The reaction O-H* + HfCp(NMe2)3 → O-Hf(C5H5)(NMe2)2* + HNMe2 (first ligand exchange) on OH-covered a-Ta<sub>2</sub>O<sub>5</sub> with 4.7 OH sites per nm² (simulation box cross-sectional area: 1.27 nm2) was studied in r2SCAN+rVV10 (remark: one patch of a glass that a learned potential made), where its length of the new Hf-O bond in the product equals 2.02 Å. Within r2SCAN+rVV10, the reaction Zr-O-H* + Hf(NMe2)4 → Zr-O-Hf(NMe2)3* + HNMe2 (next cycle's ligand exchange; following O-H* + ZrCl4 → O-ZrCl3* + HCl and then O-ZrCl3* + H2O → O-ZrCl2(OH)* + HCl and then O-ZrCl2(OH)* + H2O → O-ZrCl(OH)2* + HCl and then O-ZrCl(OH)2* + H2O → O-Zr(OH)3* + HCl; the grafted Zr is bonded to one O and one OH of the surface) on α-cristobalite SiO2(101) with 4.9 single silanols per nm² (1.63 nm² cell) is found to have a length of the new Hf-O bond in the product of 2.40 Å.